According to r2SCAN, interstitial O at the coincidence interface of C54 TiSi2(001) with bcc Ta(110) (most stable site, one solute atom per 1.18 nm², matched at 6:15 surface cells, rotated by 10.7°, Ta strained by 1.6% and 0.2%, with a the shortest axis and c the longest) (remark: an idealized interface, with no sites tried inside the Ta) has a shortest O-Ta distance from the solute of 2.03 Å, a shortest O-Ti distance from the solute of 2.36 Å, a Bader charge of the O solute of -1.42 e and a Voronoi volume of the O solute of 10.5 Å³.
According to HSE06 (partly with r2SCAN force constants) + T-matrix and Boltzmann transport, V_Si in 4H-silicon carbide in P6_3mc (4H structure at 300 K, h site of the Si sublattice, defect charge +2, 1 × 10^20 defects per cm³, scattering by free carriers omitted, single-mode RTA) (remark: the same calculation in r2SCAN missed its lab check on dopants that give free carriers; the defect's scattering is probably a little low; the change in the bonds probably reaches beyond the atoms calculated; from a small supercell, whose images affect the defect strongly; a lower structure may have been missed; this charge state may not be the stable one) has a phonon frequency (below which 50% of the heat is carried) of 2.4 THz and a phonon mean free path (below which 50% of the heat is carried) of 1800 nm.
According to r2SCAN ΔSCF on r2SCAN+rVV10 geometries, a surface Ru atom (bonded to 9 Ru, and to N and Ta of the adsorbate; 0.2 Å above the adsorbate-free surface's top heavy atom) beside intact adsorbed Ta(NMe2)5 on bare (0001)-oriented ruthenium surface (surface coverage 0.99 nm⁻²) (remark: its lab check passed, but had no case like this; at best metastable, as a reacted form is lower) has a core-level Ru 3d5/2 binding energy (from the Fermi level, calibrated to one measured line) of 279.78 eV, a core-level Ru 3d5/2 binding-energy shift (relative to the substrate's own line) of -0.22 eV, an initial-state part of the Ru 3d5/2 shift (relative to the substrate's own line) of -0.24 eV and a final-state (screening) part of the Ru 3d5/2 shift (relative to the substrate's own line) of 0.02 eV.
At the ωB97M-V//r2SCAN+rVV10 level, the reaction O-Si(nPr)Cl2* + H2O → O-Si(nPr)Cl(OH)* + HCl (co-reactant's ligand exchange; following O-H* + Si(nPr)Cl3 → O-Si(nPr)Cl2* + HCl; the grafted Si is bonded to one O of the surface) on amorphous SiO2 surface bearing 4.1 OH groups per nm² (lateral cell area of 1.45 nm²) (remark: r2SCAN+rVV10 missed its lab check on barriers; a lower path may exist; one patch of a glass that a learned potential made) shows an activation barrier (from the adsorbed state) of 0.83 eV, a transition-state energy (relative to the separated reactants) of 0.31 eV and a reverse barrier (from the adsorbed products) of 0.66 eV.
According to rev-vdW-DF2, the tantalum disilicide (11-21) surface in P6_422 (outer planes as cut: TaSi2/Si/TaSi/Si at depths of 0.0/0.3/0.4/1.8 Å) (remark: not checked against measurements) has a surface energy of 2.8 J/m2.
According to r2SCAN, the hop of a single Si impurity into an adjacent Rh vacancy in rhodium in Fm-3m (migration path of 2.69 Å, initial-to-final site vector (0, 0.5, 0.5) in crystal coordinates) (remark: not checked against measurements) has an energy barrier of 0.49 eV.
At the rev-vdW-DF2 level, the reaction Co(acac)2* → Co(CH3C(O)CHC(CH2)O)(acac)* + H* on Al/Co-terminated CoAl(110) (acac: acetylacetonate) (remark: this method missed its lab check) shows an activation barrier from the adsorbed reactant of 0.16 eV and an energy of the transition state relative to the gas-phase reactant of -2.58 eV.
According to r2SCAN+rVV10, Br2 adsorbate on a clean TiN(100) substrate (coverage 0.86 per nm², reacted: split into 2 × Br (on Ti), 1 Br-Br bond opened) has a nonlocal dispersion term of the adsorption energy of -0.27 eV.
At the r2SCAN level, one added water molecule (whole or as two hydroxyls) in amorphous Ga-Zn oxide (Ga:Zn = 2:1) (at a site beside a void where it rests at charge 0 as two hydroxyls, with O bonded to Zn at 1.99 Å, Zn at 2.00 Å, Zn at 2.18 Å, and O bonded to Zn at 2.01 Å, Zn at 2.04 Å, Ga at 2.12 Å) (remark: a learned potential made the glass; not checked against measurements, and a related check on crystals missed; one site in one model) shows an energy as two hydroxyls less that as the whole molecule of -0.92 eV.
According to r2SCAN+rVV10, a gain peak (mostly the antisymmetric deformation of CH3 bonded to C) in the infrared difference spectrum (after less before, reacting groups only, field normal to the surface, 20 cm-1 line width) of the step EtSH → SEt* + H* (EtSH dissociates at a bond to H) on Co(0001) with no preadsorbed species (A_cell = 0.8 nm²) (remark: such values missed their lab check in r2SCAN+rVV10; the product may have lower forms) has a harmonic wavenumber of 1468 cm-1.
According to PBEsol on r2SCAN geometries, Ir substituting for Ta in amorphous Ir45Ta55 (site-averaged) (remark: the same calculation in r2SCAN missed its lab check; a learned potential made the glass; only 2 sites gave a value; sites were chosen for an easy hop of the host's atom) has an activation energy of the vacancy hop relative to Ta's own (barrier difference less binding) of 1.07 eV.
At the ωB97M-V//ωB97X-D3(BJ) level, the gas-phase dissociative ionization e⁻ + MoCp2Br2 → MoCpBr2⁺ + Cp + 2 e⁻ (remark: not checked against measurements) shows a thermochemical threshold energy at 0 K of 10.01 eV.
At the r2SCAN level, an O atom (bonded to 1 In, 1 Ga and 1 Zn at 1.82 to 2.16 Å) in amorphous oxide with a metal composition of In:Ga:Zn = 5:1:3 (defect-free quenched configuration #1) (remark: such values missed their lab check; a learned potential made the glass) shows a quadrupole coupling C_Q of ¹⁷O of 5.48 MHz and a field-gradient asymmetry η of 0.82.
According to HSE06 on r2SCAN geometries, an O atom (bonded to 3 Zn; 2.78 Å from the defect) at an O vacancy holding one H (charge -1; as H on metal; the missing O was bonded to 4 Zn; nearest metals Zn at 1.8 Å, Zn at 1.9 Å, Zn at 2.2 Å, Zn at 2.8 Å and Zn at 3.4 Å) in non-crystalline In-Zn oxide of metal composition In:Zn = 1:5 (remark: such values missed their lab check; a learned potential made the glass; it may ionize in a larger cell; metals trap two of the electrons, and in HSE06 such forms are almost never as stable as charge +1) has a quadrupole coupling C_Q of ¹⁷O of 3.20 MHz.
At the r2SCAN level, P replacing Al in α-alumina in R-3c (μ_tot(q = +1) = 1 μB, μ_tot(q = 0) = 0 μB) (remark: one charge is never the lowest (negative U); such energies were too low in their lab check) shows a vertical emission energy if radiative (electron capture at charge +1) of 1.66 eV, a vertical photoionization energy (electron release from charge 0) of 5.10 eV, a vertical emission energy if radiative (hole capture at charge 0) of 2.05 eV and a vertical photoionization energy (hole release from charge +1) of 5.49 eV.
According to harmonic transition-state theory on r2SCAN+rVV10//rev-vdW-DF2, breakdown of CCCCC already adsorbed on Co/Si-terminated CoSi(100) into CCCC* and adsorbed C (remark: the same calculation in rev-vdW-DF2 missed its lab check on barriers; the surface itself rearranges; the saddle has no imaginary mode on a rigid slab; the barrier may be too low, as DFT didn't follow the whole path; the slab's lower magnetic state isn't used) has a log10 of the backward rate constant in s⁻¹ (300 °C, per site at unit coverages) of 8.2.